First-principles data

With r2SCAN with spin–orbit coupling, we obtain for CaY2S4 in Pnma a σ/τ (undoped, 900 K) of 3.7e-05 ×10¹⁸ per Ω m s.
Calculations on monoclinic Hf₈Co₂Pt in C2/m, monoclinic with r²SCAN yield an electric field gradient (EFG) Vzz at platinum nuclei of -15.9 ×10²¹ V/m² and a (Vxx − Vyy)/Vzz at the Pt site of 0.01.
Calculations on tetragonal KAuSn₃ in I4mm, tetragonal with r²SCAN yield an Au NQCC (absolute value) of 115 MHz and a highest-frequency Au NQR line of 57.3 MHz.
With G0W0 from r2SCAN, we obtain for orthorhombic CsVO₃ in Pbcm, orthorhombic (single point on the r2SCAN geometry) a calculated bandgap of 5.45 eV. Measurements on it find an optical gap of 3.37 eV (powder, indirect, Tauc plot).
Calculations on monoclinic Ag₂CuBr₆ in P2₁/c, monoclinic with HSE yield a calculated bandgap of 0.70 eV.
With r2SCAN with spin–orbit coupling, we obtain for trigonal Sr₃MgOs₂O₉ in P3̄m1, trigonal an orbital magnetic moment of osmium with spins along c of -0.077 μB and an orbital contribution to the Os magnetic moment with spins oriented along the a axis of -0.074 μB.
Calculations on I-42d CuAlSe2(110) on F-43m SiGe(110) with r2SCAN+rVV10 (remark: not checked against measurements) yield a band offset CBM(film) − CBM(substrate) of 0.17 eV.
With r²SCAN, we obtain for tetragonal Sr₈Pd₅Pt in I4̄, tetragonal an electric field gradient (EFG) Vzz at platinum nuclei of -6.91 ×10²¹ V/m² and a (Vxx − Vyy)/Vzz at the Pt site of 0.00.
With r²SCAN, we obtain for the fluorine-fluorine pair (F_O–F_O) in zircon (ZrSiO₄) (remark: F_O–F_O(0) is lower with its parts further apart; the host may rearrange around F_O–F_O(0); the host may rearrange around F_O(-1)) a binding energy for (F_O-F_O)× formed from F_O′ + F_O• (positive means attraction) of 0.76 eV.
Calculations on tetragonal BaAu₂Al₂ in I4/mmm, tetragonal with r²SCAN yield an electric field gradient (EFG) Vzz at gold nuclei of 11.4 ×10²¹ V/m² and a (Vxx − Vyy)/Vzz at the Au site of 0.00.
With r2SCAN with spin–orbit coupling, we obtain for tetragonal Fe₃Rh₄Sn in P4/mmm, tetragonal an orbital magnetic moment of rhodium with spins along c of 0.015 μB and an orbital moment μL of Rh for b-axis magnetisation of 0.013 μB.
Calculations on cubic Li₆AgBr₈ in Fm3̄m, cubic with HSE yield a max abs(m) in Ag atomic spheres of 0.29 μB and a max abs(m) in Br atomic spheres of 0.11 μB.
With HSE, we obtain for a vanadium atom occupying a tungsten lattice site in 2H-WTe₂ an acceptor ionization energy (0/-) of 0.40 eV and a transition level ε(0/-) measured down from the CBM of 0.84 eV.
Calculations on the indium self-interstitial in calcite-type InBO₃ (Δμ at the growth limit of lowest defect ΔHf) with r2SCAN with HSE06 band edges (remark: further charges may be stable) yield a defect formation energy ΔHD,q (q = +2, EF = EV) of -0.82 eV.
Calculations on the Mössbauer hyperfine parameters of 193Ir in rhombohedral Y₂IrZn₁₆ in R3m, rhombohedral with r²SCAN yield an Ir Mössbauer ΔEQ of -0.33 mm/s, an electric field gradient (EFG) Vzz at iridium nuclei of -2.15 ×10²¹ V/m² and a (Vxx − Vyy)/Vzz at the Ir site of 0.00.
With r²SCAN, we obtain for the Mössbauer hyperfine parameters of 193Ir in orthorhombic ScIrPtZn in Pmmm, orthorhombic an Ir Mössbauer ΔEQ of 3.10 mm/s, an electric field gradient (EFG) Vzz at iridium nuclei of 18.6 ×10²¹ V/m² and a (Vxx − Vyy)/Vzz at the Ir site of 0.71.